| formula | case | theory | remark | initial-state O 1s BE with the defect minus that without it, for one atom 2.8 Å from the defect center [eV] | initial-state ΔBE(O 1s) due to the defect (avg. of 2 atoms, 2.9 Å from defect center) [eV] | initial-state Hf 4f BE with the defect minus that without it, for one atom 3.1 Å from the defect center [eV] | initial-state O 1s BE with the defect minus that without it, for one atom 3.1 Å from the defect center [eV] | initial-state O 1s BE with the defect minus that without it, for one atom 3.2 Å from the defect center [eV] | initial-state ΔBE(O 1s) due to the defect (avg. of 3 atoms, 3.3 Å from defect center) [eV] |
|---|---|---|---|---|---|---|---|---|---|
| amorphous HfO2 on monolayer WS2 | O vacancy (charge 0; 3.2 Å into the amorphous HfO2 from the interface; nearest its centre are Hf at 1.9 Å, Hf at 1.9 Å and Hf at 2.4 Å) in a stack | PBEsol on HSE06+D3(BJ) geometries | atoms' shifts narrowly missed their lab check; one small model of the interface | 0.11 | 0.11 | 0.04 | 0.11 | 0.07 | 0.06 |